DFT results

- Cs3W2I9 (space group R3m): r²SCAN+rVV10 net magnetic moment μ 0.00 Bohr magnetons per atom
- CsGaSe2 (space group I-4m2): r²SCAN+rVV10 net magnetic moment μ 0.00 Bohr magnetons per atom
- LiCo2P (space group Fm-3m): PBE net magnetic moment μ 0.00 Bohr magnetons per atom
- Bi (space group C2): r²SCAN+rVV10 net magnetic moment μ 0.00 Bohr magnetons per atom
- AgAsO2 (space group C2): r2SCAN net magnetic moment μ 0.00 Bohr magnetons per atom
- Cs2V2HF5 (space group Ama2): r²SCAN+U net magnetic moment μ 0.00 Bohr magnetons per atom
- CrVO4 (space group P2/c): r²SCAN+U net magnetic moment μ 0.00 Bohr magnetons per atom
- SrCuAu (space group P-6m2): r2SCAN net magnetic moment μ 0.00 Bohr magnetons per atom
- Na2SiO3 (space group Cmc2_1): PBE net magnetic moment μ 0.00 Bohr magnetons per atom
- K2FeIO6 (space group Fm-3m): r²SCAN+rVV10 net magnetic moment μ 0.00 Bohr magnetons per atom
- AlTeBr (space group Pnma): r²SCAN+D4 net magnetic moment μ 0.00 Bohr magnetons per atom
- Cs2PtCl2F4 (space group I4/mmm): r²SCAN+rVV10 net magnetic moment μ 0.00 Bohr magnetons per atom
- ThMnAl (space group Amm2): r2SCAN net magnetic moment μ 0.01 Bohr magnetons per atom
- B2 NiGa (space group Pm-3m): PBE net magnetic moment μ 0.00 Bohr magnetons per atom
- Be8SiAs4 (space group I4/m): r2SCAN net magnetic moment μ 0.00 Bohr magnetons per atom
- LaBe2P2 (space group I4/mmm): r2SCAN net magnetic moment μ 0.00 Bohr magnetons per atom
- Rb2CuSb (space group Cmcm): PBE net magnetic moment μ 0.00 Bohr magnetons per atom
- TlScO2 (space group R-3m): r2SCAN net magnetic moment μ 0.00 Bohr magnetons per atom
- Co2AlGe2 (space group P-3m1): r2SCAN net magnetic moment μ 0.00 Bohr magnetons per atom
- Cs2PbSn (space group Cc): r²SCAN+rVV10 net magnetic moment μ 0.00 Bohr magnetons per atom
- KGd4O2N3 (space group R-3m): HSE06 net magnetic moment μ 2.80 Bohr magnetons per atom
- UPtAs (space group P63/mmc): r2SCAN net magnetic moment μ 1.00 Bohr magnetons per atom
- K2Te (space group P6_3/mmc): r2SCAN net magnetic moment μ 0.00 Bohr magnetons per atom
- CeHfCo4B4 (space group P4/mmm): r2SCAN net magnetic moment μ 0.07 Bohr magnetons per atom
- VTcBr2Cl4 (space group Cm): r²SCAN+U+rVV10 net magnetic moment μ 0.00 Bohr magnetons per atom
- CsK5Te3 (space group P3m1): r²SCAN+rVV10 net magnetic moment μ 0.00 Bohr magnetons per atom
- LiVF3 (space group R32): r2SCAN net magnetic moment μ 0.00 Bohr magnetons per atom
- CaIr2P2 (space group P3_121): r2SCAN net magnetic moment μ 0.00 Bohr magnetons per atom
- K2S (space group Fm-3m): r²SCAN+rVV10 net magnetic moment μ 0.00 Bohr magnetons per atom
- FeVO4 (space group I41md): r²SCAN+U net magnetic moment μ 0.00 Bohr magnetons per atom
- La2Ni6Cu11 (space group R-3m): r2SCAN net magnetic moment μ 0.03 Bohr magnetons per atom
- TmPdPb (space group P-62m): PBE (remark: 4f moments left out) net magnetic moment μ 0.00 Bohr magnetons per atom